First-principles data

r2SCAN run on indium(III) phosphide, substitutional C on the P site paired with a P-site vacancy, charge 0, atom: In with 1 C at 2.18 Å and 2 P at 2.55 to 2.56 Å, 2.2 Å from the defect finished: ground-state Bader charge of In = 0.82 e, Δq_Bader(In) relative to the pristine bulk = 0.00 e